MgAlGaSnAs4 in I-4, external pressure of 4 GPa by PBEsol (remark: without LO-TO splitting) → top zone-centre optical mode 355 cm^-1
Be3Mg5S6Se2 in P3m1 by r2SCAN → harmonic mean of the directional hole effective masses 0.634 m_0